compound	symmetry	case	theory	remark	result
Mo3Si	Pm-3n	Ti migration by the interstitial mechanism	RPBE on r2SCAN geometries	not checked against measurements	migration barrier in all three dimensions 1.16 eV; dissolution energy of Ti at the rate-limiting saddle point (reference: bulk titanium) 7.22 eV; relative energy of the true interstitial configuration, referenced to the most stable configuration with the atom on a host site 0.19 eV; migration barrier for purely interstitial diffusion, without occupying a host lattice site 0.97 eV
intermetallic RuTi	Pm-3m, #221	vacancy-assisted antimony migration, Ti-site substitutional–vacancy pair, vacancy also on the Ti site	PBEsol on r2SCAN geometries	not checked against measurements; activation energies built on it missed their lab check	migration barrier in all three dimensions 2.77 eV; highest transition-state energy among the impurity hops, referenced to the ground-state impurity–vacancy complex 2.75 eV
diffusion of the pair of substitutional Ti and a vacancy on Al sites along the Σ11 (113)[1-10] symmetric tilt grain boundary in L12 Al3Sc	-	-	DFT (PBEsol)	not checked against measurements; not relaxed in its magnetic state; a lower path may exist	migration activation energy E_a,m parallel to [1-10] 0.96 eV; migration activation energy E_a,m parallel to [33-2] 1.40 eV; lowest activation energy for migration along the boundary minus that in the bulk -0.13 eV; migration barrier in the easiest direction minus the bulk's, plus the segregation energy -0.41 eV
titanium aluminum nitride (TiAlN2)	I41/amd, #141	vacancy-assisted osmium migration, ordered-alloy cell, substitutional defect at N as a complex with a N monovacancy	PBEsol on r2SCAN geometries	not checked against measurements; activation energies built on it missed their lab check	migration barrier in all three dimensions 3.41 eV; highest transition-state energy among the impurity hops, referenced to the ground-state impurity–vacancy complex 0.99 eV
diffusion of the pair of substitutional Mg and a vacancy on Si sites in bulk C54 TiSi2	-	-	DFT (r2SCAN)	not checked against measurements	migration barrier E_m 1.10 eV
RuSi	Pm-3m	Cr migration by the vacancy mechanism, on Si's site, paired with a vacancy of Si	PBEsol on r2SCAN geometries	not checked against measurements; activation energies built on it missed their lab check	migration barrier in all three dimensions 3.92 eV; highest transition-state energy among the impurity hops, referenced to the ground-state impurity–vacancy complex 3.92 eV
gallium phosphide (GaP)	-	diffusion of gallium-site tin via gallium vacancies, path: the lowest for long-range travel, charge -2	DFT (PBEsol)	not checked against measurements	diffusion barrier 2.04 eV
iridium oxide (IrO2)	P42/mnm, #136	magnesium hopping between interstitial positions	PBEsol on r2SCAN geometries	not checked against measurements; a structure wasn't relaxed in its final electronic state; too small to resolve in some methods	energy barrier for migration parallel to [001] 0.05 eV; migration barrier in all three dimensions 2.07 eV
NiSi2	Fm-3m	Ag migration by the interstitial mechanism	RPBE on r2SCAN geometries	not checked against measurements	migration barrier in all three dimensions 0.89 eV; dissolution energy of Ag at the rate-limiting saddle point (reference: bulk silver) 4.81 eV
Ti5Si3	P63/mcm	Rh migration by the interstitial mechanism	optB86b-vdW on r2SCAN geometries	not checked against measurements; a structure wasn't relaxed in its final electronic state	energy barrier for migration parallel to [001] 0.57 eV; migration barrier in all three dimensions 2.70 eV; dissolution energy of Rh at the rate-limiting saddle point (reference: bulk rhodium) 0.81 eV
tantalum nitride (TaN)	P-62m, #189	vacancy-assisted gold migration, Ta-site substitutional–vacancy pair, vacancy also on the Ta site	DFT (r2SCAN)	not checked against measurements; activation energies built on it missed their lab check	energy barrier for migration parallel to [001] 4.16 eV; upper bound on the 3D migration barrier 6.15 eV; highest transition-state energy among the impurity hops, referenced to the ground-state impurity–vacancy complex 4.16 eV
vacancy diffusion on the O sublattice along the (101) twin boundary of monoclinic HfO2	-	charge state of the defect: 0	DD-PBE0	the same calculation in r2SCAN missed its lab check; not relaxed in its magnetic state; a lower path may exist	migration activation energy E_a,m parallel to [010] 3.02 eV; lowest activation energy for migration along the boundary minus that in the bulk 0.93 eV; migration barrier in the easiest direction minus the bulk's, plus the segregation energy 0.12 eV
rutile GeO2	P42/mnm	Zn migration by the interstitial mechanism, path: the lowest for long-range travel along one line, charge +2	hybrid DFT (HSE06)	not checked against measurements	diffusion barrier 0.05 eV; ΔV_m (> 0 if the migration barrier rises under compression) 0.2 Å^3; slope of migration energy vs. tensile biaxial strain in the (001) plane -2 meV/%; change in migration barrier per unit tensile strain, uniaxial stress along [100] -1 meV/%
diffusion of the pair of substitutional Cl and a vacancy on Co sites along the coincidence interface of Si-terminated CoSi2(111) with Si-terminated 3C-SiC(111)	-	9:13 surface unit cells, twist angle 13.9°, in-plane strain in SiC of 1.5% and 1.5%	DFT (PBEsol)	the same calculation in r2SCAN missed its lab check; an idealized interface; a path might leave an antisite behind; a lower path may exist	migration activation energy E_a,m parallel to [-101] 2.88 eV; migration activation energy E_a,m parallel to [1-21] 2.88 eV; lowest activation energy for migration along the boundary minus that in the bulk 0.26 eV; migration barrier in the easiest direction minus the bulk's, plus the segregation energy -2.03 eV
Nb2N	P-31m	Zr migration by the vacancy mechanism, on Nb's site, paired with a vacancy of Nb	DFT (r2SCAN)	not checked against measurements; activation energies built on it missed their lab check	migration barrier within the (001) plane 3.11 eV; upper bound on the 3D migration barrier 3.72 eV; highest transition-state energy among the impurity hops, referenced to the ground-state impurity–vacancy complex 2.77 eV
intermetallic Ru2Al3	I4/mmm, #139	vacancy-assisted tungsten migration, Ru-site substitutional–vacancy pair, vacancy also on the Ru site	optB86b-vdW on r2SCAN geometries	not checked against measurements; an upper bound; activation energies built on it missed their lab check	migration barrier within the (001) plane 3.14 eV; upper bound on the 3D migration barrier 6.54 eV; highest transition-state energy among the impurity hops, referenced to the ground-state impurity–vacancy complex 2.60 eV
intermetallic AuAl2	Fm-3m, #225	vacancy-assisted silver migration, Al-site substitutional–vacancy pair, vacancy also on the Al site	RPBE on r2SCAN geometries	not checked against measurements; activation energies built on it missed their lab check	migration barrier in all three dimensions 0.87 eV; highest transition-state energy among the impurity hops, referenced to the ground-state impurity–vacancy complex 0.66 eV
hafnium carbide (HfC)	Fm-3m, #225	vacancy-assisted ruthenium migration, Hf-site substitutional–vacancy pair, vacancy also on the Hf site	optB86b-vdW on r2SCAN geometries	not checked against measurements; a lower path may be missing; activation energies built on it missed their lab check	migration barrier in all three dimensions 4.35 eV; highest transition-state energy among the impurity hops, referenced to the ground-state impurity–vacancy complex 3.51 eV
Ti2CN	I41/amd, #141	antimony hopping between interstitial positions, ordered phase of the alloy	RPBE on r2SCAN geometries	not checked against measurements	migration barrier within the (001) plane 3.88 eV; upper bound on the 3D migration barrier 3.88 eV; dissolution energy of Sb at the rate-limiting saddle point (reference: bulk antimony) 15.27 eV; relative energy of the true interstitial configuration, referenced to the most stable configuration with the atom on a host site 2.90 eV; migration barrier for purely interstitial diffusion, without occupying a host lattice site 1.01 eV
diffusion of the interstitial N along the coincidence interface of RuAl(110) with Ti-terminated TiN(111)	-	13:21 surface unit cells, twist angle 11.3°, in-plane strain in TiN of 1.7% and -1.2%	RPBE	the same calculation in r2SCAN missed its lab check; an idealized interface	migration activation energy E_a,m parallel to [001] 2.08 eV; migration activation energy E_a,m parallel to [1-10] 2.08 eV; lowest activation energy for migration along the boundary minus that in the bulk 0.44 eV; migration barrier in the easiest direction minus the bulk's, plus the segregation energy -1.75 eV
tantalum aluminum carbide (Ta2AlC)	P63/mmc, #194	vacancy-assisted iron migration, Al-site substitutional–vacancy pair, vacancy also on the Al site	RPBE on r2SCAN geometries	not checked against measurements; activation energies built on it missed their lab check	migration barrier within the (001) plane 0.79 eV; highest transition-state energy among the impurity hops, referenced to the ground-state impurity–vacancy complex 0.79 eV